First-principles data

[r²SCAN] (401) Pb2Tm5Ge2 surface (#64): work function = 3.91 eV
[r²SCAN] FeZn (P4/mmm), (100) surface: work function = 4.24 eV
[r²SCAN] (110) Co2Y2C3 surface (#115): work function = 3.44 eV
[r²SCAN] (001) Be2Pt2K surface (#139): work function = 1.12 eV
[r²SCAN] (10-13) Re2C surface (#194): work function = 4.98 eV
[r²SCAN] (02-21) Sn4Fe6Tb surface (#166): work function = 4.13 eV
[r²SCAN] (001) Al2PtNiSi2 surface (#115), treated as non-magnetic: work function = 4.34 eV
[r2SCAN+rVV10] (100) ReHfK2O6 surface (#225): work function = 2.15 eV
[r²SCAN] RuGa2Al (P42/mnm), (111) surface: work function = 4.36 eV
[r2SCAN+rVV10] (110) Hf2Sb3 surface (#129): work function = 4.33 eV
[r2SCAN+rVV10] In5SbTe4 (I4/mmm), (112) surface: work function = 4.49 eV
[r2SCAN+rVV10] (100) rock-salt thulium monosulfide surface: work function = 2.37 eV
[GGA-PBEsol] CaCo2Si2 (I4/mmm), (116) surface, no spin: work function = 3.81 eV
[r²SCAN] (11-22) Ti2Cu3PbO7 surface (#193): work function = 5.01 eV
[r²SCAN] (011) Hg2K surface (#74): work function = 2.47 eV
[GGA-PBEsol] (11-22) RhTi5Sb3 surface (#193): work function = 4.06 eV
[r²SCAN] (101) Cu2Mn3As3 surface (#139): work function = 4.65 eV
[GGA-PBEsol] (100) CuLiSb surface (#216): work function = 4.29 eV
[r²SCAN] (011) Zr9S surface (#70): work function = 3.68 eV
[r²SCAN] (201) Sc3Se2S2 surface (#12): work function = 4.06 eV
[GGA-PBEsol] (100) Cr2U2C3 surface (#12), treated as non-magnetic: work function = 3.81 eV
[r²SCAN] (111) AlTcSc2 surface (#225): work function = 3.36 eV
[r²SCAN] V2Mo (P-3m1), (21-30) surface: work function = 4.41 eV
[r2SCAN+rVV10] (001) RuLa4N5 surface (#71): work function = 2.69 eV